First-principles data

compound; space group; system; theory; remark; result
InGaZnO4; P2/m; Li on Zn's site, Ga and Zn ordered in rows, charge +1, spin 1, about C1 symmetry, nucleus: In with 6 O at 2.15 to 2.26 Å, 3.09 Å from the atom with the most spin; PBEsol on HSE06 geometries; the isotropic part lacks core polarization; "indium-115 isotropic HFC constant -27.2 MHz; anisotropic ¹¹⁵In hyperfine interaction constant b (A∥ = a + 2b) -0.44 MHz"
initially bare Rh(100), after adsorbing 7.0 O per nm²; -; reaction H2O(g) → O(surface) + H2(g), 1.15 nm² cell; RPBE//r2SCAN+rVV10; r2SCAN+rVV10 missed its lab check; average ΔE of reaction over the coverage range from zero to the present coverage 0.77 eV
tetragonal MoSi2(112) slab, Si-terminated, with adsorbed atomic B; -; -; rev-vdW-DF2; "the surface itself rearranges; an adsorbed atom has sunk below the surface"; "nearest surface Si distance from adsorbate B 2.01 Å; nearest surface Mo distance from adsorbate B 2.44 Å"
H-covered Si(001)-2×1; -; "reaction GeH4(g) + H* → GeH3* + H2(g) (exchange with a surface group; the molecule's Ge atom gives one of its own H atoms to the leaving group, and takes the surface's) at a surface Ge atom next to Si, 2.36 nm² cell"; RPBE//r2SCAN+rVV10; not checked against measurements; "activation energy from the adsorbed state 1.99 eV; TS energy vs. separated reactants 2.17 eV; Ea,rev (from adsorbed products) 2.40 eV; overall energy barrier including desorption (largest rise from any state to a later one) 2.17 eV"
hydroxylated α-cristobalite SiO2(101) (4.9 OH/nm², single silanols); -; "etch step (*O)3SnF + HF(g) + H2O(g) → (*O)2SnF2···*OH + H2O(g) (HF adding across the Sn-O back bond, with H2O as the proton's relay; Sn in place of the reacting Si atom), 1.63 nm² surface cell"; r2SCAN+rVV10; -; "zero-point energy correction to the co-adsorption energy of the two reactant molecules 0.21 eV; zero-point contribution to ΔE_rxn from separated reactants to separated products 0.11 eV"
amorphous HfO2 layer between (001)-oriented TiN electrodes with an additional 5.2 oxygen atoms per square nanometre; -; "N atom (bonded to 5 Ti at 2.12 to 2.18 Å and 1 La at 2.98 Å; bonded to the added La; in the electrode's outer plane) at La on Hf's site (2.9 Å into the amorphous HfO2 from the electrode's outer plane) in a stack"; LAK ΔSCF on r2SCAN geometries; "atoms' shifts narrowly missed their lab check; one small model of the interface; the stack has a lower, rebuilt form; includes a wider rearrangement of the stack; atoms move off their sites"; ΔEB(N 1s) relative to the same atom in the defect-free system -0.06 eV
Y-doped layered hexagonal GaN (8.33% of cation sites, layers held flat); -; zero stress, one Ga44Y4N48 special quasirandom structure (SQS); r²SCAN; not checked against measurements; "cell parameter a 3.364 Å; unit-cell parameter c 4.755 Å"
reactant complex of the gas-phase protolysis CuCl + CH3CH(CH3)OH → Cu(CH3CH(CH3)O) + HCl; -; singlet state; ωB97X-D3(BJ); -; "r_H–Cl (bond formed during the reaction) 4.52 Å; hydrogen-chlorine bond order from Mayer analysis for the bond that the reaction forms 0.00"
β-Ga2O3; -; Na_Ga defect, octahedrally coordinated Ga site, q = -2, defect density 1e20 cm⁻³, without phonon-carrier scattering, orientation-averaged; HSE06 (partly with r2SCAN force constants) + T-matrix and Boltzmann transport; "the same calculation in r2SCAN missed its lab check on dopants that give free carriers; the defect's scattering is probably a little low"; lattice thermal conductivity at 300 K with defect scattering from force-constant changes only 14.2 W m⁻¹ K⁻¹
Zr(NMe2)4 adsorbed on β-Si3N4(0001) with 6.0 NH2 and 6.0 NH per nm²; -; coverage 0.67 per nm², intact; RPBE-D3//r2SCAN+rVV10; not checked against measurements; binding energy to the surface (negative if bound) -0.95 eV
Cl-terminated Si(100)-(2×1), one Cl per dimer atom; -; "etch step (*Si)2SiCl2 → the surface without it + SiCl2(g) (SiCl2 leaving; once the site has reacted with 1 HCl), 1.18 nm² surface cell"; HSE06-D3(BJ)//r2SCAN+rVV10 with a ωB97M-V cluster correction; "r2SCAN+rVV10 missed its lab check on barriers; includes the strain of a crowded layer"; "Ea 2.61 eV; reverse activation barrier relative to the adsorbed products 0.34 eV; overall barrier including desorption (largest rise from any state to a later one) 2.93 eV"
gas-phase reaction SiF2(CH3)2 → SiF2CH3 + CH3; -; -; a collision-limit estimate on r2SCAN-D4//PBE0-D3(BJ) with Lindemann falloff; not checked against measurements; upper-limit log10 k (k in s⁻¹) at 300 °C with 100 Pa of N2 as bath gas -15.8
clean (110) surface of NiAl; -; Al atom (bonded to C and 2 Cl, and to Ni of the surface) of intact adsorbed AlMeCl2, θ = 1.08 nm⁻²; r2SCAN ΔSCF on r2SCAN+rVV10 geometries; its lab check passed, but had no case like this; "aluminum 2p3/2 core-electron binding energy shift (ΔCEBE) from the same level in the substrate 0.88 eV; Al 2p3/2 XPS shift due to initial-state effects, measured from the substrate's own peak 0.38 eV; screening component of the substrate-referenced aluminum 2p3/2 binding-energy shift 0.50 eV"
aqueous-phase scission of the Si-C linkage by F⁻ in the SiF3-CH3 cluster representing a low-κ organosilicate dielectric; -; 1 further explicit water, etchant at 1 mol/L, associative path; DLPNO-CCSD(T)/CBS//B3LYP-D4 plus ωB97M-V/SMD solvation; "this method missed its lab check; the vibrations don't confirm a saddle; with so few waters the separated reactants lie too high, so the etchant seems too reactive"; ΔG of TS2 vs. separated reactants (Si–O formation, 25 °C) -8.6 kJ/mol
amorphous In-Zn-O with In:Zn = 2:1; -; "Zn atom (bonded to 4 O; 2.22 Å from the defect) at an O vacancy (charge 0; the missing O was bonded to 2 In and 2 Zn; nearest metals In at 1.7 Å, Zn at 2.2 Å, In at 2.4 Å, Zn at 2.6 Å and Zn at 3.3 Å)"; HSE06 on r2SCAN geometries; "such values missed their lab check; a learned potential made the glass"; QCC C_Q for Zn-67 17.3 MHz
amorphous In-Ga-Zn oxide (In:Ga:Zn = 1:3:6); -; "H atom (neighbours Ga at 1.61 Å (which has 4 O), Zn at 1.81 Å (4 O); nearest O at 2.32 and 2.48 Å) at an O vacancy holding one H (charge 0; as H on metal; the missing O was bonded to 1 Ga and 3 Zn; nearest metals Zn at 1.5 Å, Ga at 2.1 Å, Zn at 2.6 Å, Zn at 3.1 Å and Ga at 3.2 Å)"; r²SCAN; "not checked against measurements; a learned potential made the glass; this form is never the stable one in HSE06"; "isotropic part of the ¹H hyperfine tensor 9.3 MHz; smallest-magnitude eigenvalue of the ¹H hyperfine matrix 8.0 MHz; principal value of A(¹H) with the second-largest magnitude 8.5 MHz; principal value of A(¹H) with the largest magnitude 11.4 MHz"
reaction AlCpCl* → Al(Cp)* + Cl* on Al-terminated Al3Ta(110); -; -; r2SCAN+rVV10//rev-vdW-DF2; this method puts whole depositions too far uphill; ΔEr (each adsorbed species calculated separately) 0.49 eV
a-InGaZnO (In:Ga:Zn = 1:1:4); -; "Ga atom (neighbours O at 1.79, 1.82 and 1.87 Å; H at 1.77 Å; nearest metal In at 3.18 Å; 1.77 Å from the defect) at an O vacancy holding two H (charge +2; as one H on metal and a hydroxyl; the missing O was bonded to 2 Ga and 1 Zn; nearest metals Ga at 1.8 Å, Zn at 1.9 Å, Ga at 2.0 Å, Ga at 3.2 Å and Ga at 3.4 Å)"; r2SCAN ΔSCF; "not checked against measurements; a learned potential made the glass; without the cell's charged background, about 0.2 eV higher per unit of positive charge"; ΔBE(Ga 2p) relative to the Ga mean in the defect-free film 0.41 eV
La-doped Pca21 Hf0.5Zr0.5O2 (La_Hf + V_O pair at a head-to-tail 90° DW, wall plane (011)); -; a twin that exchanges b and c, by the operation (a,c,b), cations ordered in planes that alternate along a, charge +1, defect at (0, 0, 0) and (0.25, -0.25, -0.25) of the non-polar parent's cell, 3-fold O site, one defect per 75 Å² of wall; HSE06 on r2SCAN+rVV10 geometries; "not checked against measurements; the periodic cell distorts the wall's potential step; the wall slides freely from some places; uncorrected for its images' field, which can attract the wall"; defect–wall interaction energy, with attraction counted as positive 0.566 eV
hydroxylated monoclinic ZrO2(-111), with 4.5 bridging OH per nm²; -; "O atom (bonded to H and C, and to Zr of the surface; donating an H bond to O) of intact adsorbed EtOH, coverage 0.75 per nm²"; r2SCAN on r2SCAN+rVV10 geometries; a bond of the surface opens; "initial-state Bader charge of O (no core hole) -1.27 e; Q_Bader of O (final state, incl. core-hole charge) -0.76 e; change in adsorbate Bader electron population from the ground state to the core-hole state (overestimates electron transfer) 0.22"
clean α-Al2O3(0001); -; "surface O atom (bonded to 2 Al, and to Nb of the adsorbate; 0.3 Å above the adsorbate-free surface's top heavy atom) beside reacted NbCl5 (split into Cl4Nb (on Al and O) and Cl (on Al)), θ = 0.73 nm⁻²"; r2SCAN ΔSCF on r2SCAN+rVV10 geometries; "its lab check passed, but had no case like this; other products may be lower"; "O 1s XPS peak position on a binding-energy scale zeroed at the adsorbate-free surface's vacuum level and calibrated with one measured line 536.41 eV; oxygen 1s core-electron binding energy shift (ΔCEBE) from the same level in the substrate 1.08 eV; O 1s XPS shift due to initial-state effects, measured from the substrate's own peak 1.98 eV; screening component of the substrate-referenced oxygen 1s binding-energy shift -0.90 eV"
gaseous RhCp(CO)(CNMe)⁻; -; doublet, anion of: carbonyl(cyclopentadienyl)(methyl isocyanide)rhodium; ωB97X-D3(BJ); -; "net Hirshfeld charge on the Rh atom 0.19 e; sum of Hirshfeld atomic charges over the C5H5 ligand -0.51 e; net Hirshfeld charge on coordinated CO -0.27 e; Hirshfeld charge on the methyl isocyanide ligand -0.41 e; Hirshfeld spin density on Rh 0.30; cyclopentadienyl ligand spin population from Hirshfeld analysis 0.12"
free pair of neutral helium and silicon atoms; -; lowest-energy state found, μ > 0 for Si(δ+) polarity; scalar-relativistic r2SCAN; -; "permanent dipole moment (PDM) at R = 1.2 Å -1.82 D; permanent dipole moment (PDM) at R = 1.3 Å -1.71 D; permanent dipole moment (PDM) at R = 1.4 Å -1.57 D; permanent dipole moment (PDM) at R = 1.5 Å -1.42 D; permanent dipole moment (PDM) at R = 1.6 Å -1.26 D; permanent dipole moment (PDM) at R = 1.8 Å -0.94 D"
lone aluminum adatom on suspended monolayer 1H-WSe2 with one W vacancy and its entire first Se coordination shell of six atoms also vacant; -; adsorbed state, 74-atom supercell of the sheet; r2SCAN+rVV10; -; "top filled electronic level, measured from the vacuum level on the side where the atom sits -5.31 eV; bottom empty electronic level, measured from the vacuum level on the side where the atom sits -5.22 eV"